transition-state theory on r²SCAN+rVV10 run on methylated amorphous SiO2 (a model of SiOCH), with 2.8 Si-CH3 and 1.4 OH per nm², reaction Mo(C6H6)2 → Mo(C6H6)* + C6H6, 1.45 nm² cell, gas at 10 Pa (remark: this method missed its lab check on sticking probabilities; a lower path may exist; an upper limit; from a constrained structure, not a true saddle; one patch of a glass that a learned potential made; the slab may have a lower form; with estimated vibrations) finished: log10 of the prefactor of the reaction from the adsorbed state in s⁻¹ (250 °C) = 12.1, log10 of the rate constant of the reaction from the adsorbed state in s⁻¹ (250 °C) = -1.4
transition-state theory on r²SCAN+rVV10 run on bare TiN(100), reaction [C5H7O2]* + Ru(chd)(CO)3 → [C5H7O2]Ru(chd)(CO)2* + CO (Ru(chd)(CO)3 = tricarbonyl(1,3-cyclohexadiene)ruthenium) at a full inhibitor layer of acetylacetone (enol) (bound by Hacac → C5H7O2* + ½ H2; 3.4 per nm²), 1.78 nm² cell, gas at 10 Pa (remark: not checked against measurements; a structure isn't fully relaxed; from a constrained structure, not a true saddle; its electronic state is in doubt; with estimated vibrations) finished: log10 of the prefactor of the reaction from the adsorbed state in s⁻¹ (250 °C) = 11.3, log10 of the rate constant of the reaction from the adsorbed state in s⁻¹ (250 °C) = -42.0
transition-state theory on r²SCAN+rVV10 run on amorphous Si₃N₄ surface with 4.3 NH₂ nm⁻² and 4.3 NH nm⁻², reaction N-H* + Ru(tmm)(CO)3 → N-Ru(CO)3(tmm·H)* (Ru(tmm)(CO)3 = tricarbonyl(trimethylenemethane)ruthenium) at a full inhibitor layer of hexafluoroacetylacetone (enol) (bound by Hhfac + NH2* → C5HO2F6* + NH3; 1.7 per nm²), supercell area 1.16 nm², p_gas = 10 Pa (remark: not checked against measurements; from a constrained structure, not a true saddle; its edge-sharing tetrahedra may be unusually reactive; one patch of a glass that a learned potential made; the slab has a lower form; with estimated vibrations) finished: log10 of the prefactor of the reaction from the adsorbed state in s⁻¹ (250 °C) = 13.2, log10 of the rate constant of the reaction from the adsorbed state in s⁻¹ (250 °C) = -14.0
transition-state theory on r²SCAN+rVV10 run on clean (0001) facet of Ru, reaction Hf(NMe2)4 → Hf(NMe2)3* + NMe2* (Hf(NMe2)4 = tetrakis(dimethylamido)hafnium) at a full inhibitor layer of CF3COOH (bound by CF3COOH → C2O2F3* + ½ H2; 6.3 per nm²), supercell area 1.57 nm², p_gas = 10 Pa (remark: not checked against measurements; from a constrained structure, not a true saddle; the adsorbed precursor is ionized, so this holds only at about one per cell; the inhibitors move aside, over an unknown barrier; with estimated vibrations) finished: log10 of the prefactor of the reaction from the adsorbed state in s⁻¹ (250 °C) = 8.6, log10 of the rate constant of the reaction from the adsorbed state in s⁻¹ (250 °C) = -46.6
transition-state theory on r²SCAN+rVV10 run on a-Al₂O₃ (7.2 OH/nm²), reaction WF6 → WF5* + F* at a full inhibitor layer of aniline (bound by aniline + OH* → C6H6N* + H2O; 4.5 per nm²), supercell area 1.11 nm², p_gas = 10 Pa (remark: not checked against measurements; a higher saddle may lie on the way; one patch of a glass that a learned potential made; the slab has a lower form; with estimated vibrations) finished: log10 of the prefactor of the reaction from the adsorbed state in s⁻¹ (400 °C) = 10.7, log10 of the rate constant of the reaction from the adsorbed state in s⁻¹ (400 °C) = -5.8
transition-state theory on r²SCAN+rVV10 run on clean (110) facet of Mo, reaction [C5H7O2]* + Mo(PhEt)2 → [C5H7O2]Mo(PhEt)* + PhEt (Mo(PhEt)2 = bis(ethylbenzene)molybdenum) at a full inhibitor layer of acetylacetone (enol) (bound by Hacac → C5H7O2* + ½ H2; 3.3 per nm²), less one molecule per cell,, supercell area 1.54 nm², p_gas = 10 Pa (remark: not checked against measurements; an upper limit; from a constrained structure, not a true saddle; with estimated vibrations) finished: log10 of the prefactor of the reaction from the adsorbed state in s⁻¹ (250 °C) = 12.5, log10 of the rate constant of the reaction from the adsorbed state in s⁻¹ (250 °C) = -5.0
transition-state theory on r²SCAN+rVV10 run on dimerized Si(100)-(2×1) surface saturated with one H atom per dimer atom, reaction Si-H* + MoCl5 → Si-Cl* + MoHCl4 at a full inhibitor layer of butylphosphonic acid (bound by BuPO3H2 + H* → PC4H10O3* + H2; 5.1 per nm²), less one molecule per cell,, supercell area 1.18 nm², p_gas = 10 Pa (remark: not checked against measurements; a structure isn't fully relaxed; from a constrained structure, not a true saddle; with estimated vibrations) finished: log10 of the prefactor of the reaction from the adsorbed state in s⁻¹ (400 °C) = 12.4, log10 of the rate constant of the reaction from the adsorbed state in s⁻¹ (400 °C) = -2.7
transition-state theory on r²SCAN+rVV10 run on a-HfO₂ (6.7 OH/nm²), reaction O-H* + Hf(NMe2)4 → O-Hf(NMe2)3* + HNMe2 (Hf(NMe2)4 = tetrakis(dimethylamido)hafnium) at a full inhibitor layer of (dimethylamino)trimethylsilane (bound by SiMe3(NMe2) + H* → SiC3H9* + C2H7N; 2.5 per nm²), less one molecule per cell,, supercell area 1.19 nm², p_gas = 10 Pa (remark: not checked against measurements; from a constrained structure, not a true saddle; one patch of a glass that a learned potential made; with estimated vibrations) finished: log10 of the prefactor of the reaction from the adsorbed state in s⁻¹ (250 °C) = 9.9, log10 of the rate constant of the reaction from the adsorbed state in s⁻¹ (250 °C) = 11.6, log10 of the reverse rate constant in s⁻¹ (250 °C) = 12.9, log10 of the reaction probability per collision (250 °C) = 0.0
transition-state theory on r²SCAN+rVV10 run on amorphous WO₃ surface bearing 4.1 OH groups per square nanometer, a model of the native oxide on W metal, reaction [C5H13O2Si]* + Ru(tmm)(CO)3 → [C5H13O2Si]Ru(tmm)(CO)2* + CO (Ru(tmm)(CO)3 = tricarbonyl(trimethylenemethane)ruthenium) at a full inhibitor layer of trimethoxy(propyl)silane (bound by Si(nPr)(OMe)3 + H* → SiC5H13O2* + CH4O; 2.0 per nm²), supercell area 1.46 nm², p_gas = 10 Pa (remark: not checked against measurements; an unconfirmed saddle; one patch of a glass that a learned potential made; with estimated vibrations) finished: log10 of the prefactor of the reaction from the adsorbed state in s⁻¹ (250 °C) = 13.0, log10 of the rate constant of the reaction from the adsorbed state in s⁻¹ (250 °C) = -5.2
transition-state theory on r²SCAN+rVV10 run on clean (111) facet of Cu, reaction Hf(NMe2)4 → Hf(NMe2)3* + NMe2* (Hf(NMe2)4 = tetrakis(dimethylamido)hafnium) at a full inhibitor layer of pyrrole (bound by pyrrole → C4H4N* + ½ H2; 4.0 per nm²), supercell area 1.48 nm², p_gas = 10 Pa (remark: not checked against measurements; the inhibitors move aside, over an unknown barrier; with estimated vibrations) finished: log10 of the prefactor of the reaction from the adsorbed state in s⁻¹ (250 °C) = 9.9, log10 of the rate constant of the reaction from the adsorbed state in s⁻¹ (250 °C) = 1.7
transition-state theory on r²SCAN+rVV10 run on clean (110) facet of W, reaction Hf(NMe2)4 → Hf(NMe2)3* + NMe2* (Hf(NMe2)4 = tetrakis(dimethylamido)hafnium) at a full inhibitor layer of butylphosphonic acid (bound by BuPO3H2 → PC4H10O3* + ½ H2; 5.4 per nm²), less one molecule per cell,, supercell area 1.48 nm², p_gas = 10 Pa (remark: not checked against measurements; from a constrained structure, not a true saddle; the inhibitors move aside, over an unknown barrier; the reference layer relaxed to a lower form; with estimated vibrations) finished: log10 of the prefactor of the reaction from the adsorbed state in s⁻¹ (250 °C) = 8.2, log10 of the rate constant of the reaction from the adsorbed state in s⁻¹ (250 °C) = -69.7
transition-state theory on r²SCAN+rVV10 run on wurtzite CoO(0001) with 5.7 bridging OH per nm² (a model of cobalt's native oxide), reaction [C2H3O2]* + HfCl4 → Cl* + [C2H3O2]HfCl3* at a full inhibitor layer of acetic acid (bound by AcOH + OH* → C2H3O2* + H2O; 5.7 per nm²), less one molecule per cell,, 1.40 nm² cell, gas at 10 Pa (remark: not checked against measurements; from a constrained structure, not a true saddle; the constraint may raise the top; with estimated vibrations) finished: log10 of the prefactor of the reaction from the adsorbed state in s⁻¹ (250 °C) = 13.1, log10 of the rate constant of the reaction from the adsorbed state in s⁻¹ (250 °C) = -2.0
transition-state theory on r²SCAN+rVV10 run on amorphous InGaZnO4 with 6.9 OH per nm², reaction MoO2Cl2 → MoO2Cl* + Cl* at a full inhibitor layer of aniline (bound by aniline + OH* → C6H6N* + H2O; 4.3 per nm²), 1.16 nm² cell, gas at 10 Pa (remark: not checked against measurements; an unconfirmed saddle; one patch of a glass that a learned potential made; the slab has a lower form; with estimated vibrations) finished: log10 of the prefactor of the reaction from the adsorbed state in s⁻¹ (400 °C) = 12.7, log10 of the rate constant of the reaction from the adsorbed state in s⁻¹ (400 °C) = 7.3
transition-state theory on r²SCAN+rVV10 run on a-TiO₂ (4.1 OH/nm²), reaction RuCpEt(CO)2 → Ru(C5H5)Et(CO)* + CO (RuCpEt(CO)2 = dicarbonyl(cyclopentadienyl)(ethyl)ruthenium), supercell area 1.46 nm², p_gas = 10 Pa (remark: this method missed its lab check on sticking probabilities; one patch of a glass that a learned potential made; with estimated vibrations) finished: log10 of the prefactor of the reaction from the adsorbed state in s⁻¹ (250 °C) = 12.6, log10 of the rate constant of the reaction from the adsorbed state in s⁻¹ (250 °C) = -7.7
transition-state theory on r²SCAN+rVV10 run on hydroxylated (-111) surface of monoclinic ZrO₂, with 4.5 bridging OH groups per nm², reaction O-H* + MoCl5 → O-MoCl4* + HCl at a full inhibitor layer of (dimethylamino)trimethylsilane (bound by SiMe3(NMe2) + H* → SiC3H9* + C2H7N; 3.0 per nm²), supercell area 1.33 nm², p_gas = 10 Pa (remark: not checked against measurements; from a constrained structure, not a true saddle; with estimated vibrations) finished: log10 of the prefactor of the reaction from the adsorbed state in s⁻¹ (400 °C) = 12.4, log10 of the rate constant of the reaction from the adsorbed state in s⁻¹ (400 °C) = -5.1